DFT results

Q: What does rev-vdW-DF2 give for the reaction CH* → C* + H* on Mo(111) (remark: this method missed its lab check)?
A: The barrier height from the adsorbed reactant to the transition state is 0.78 eV.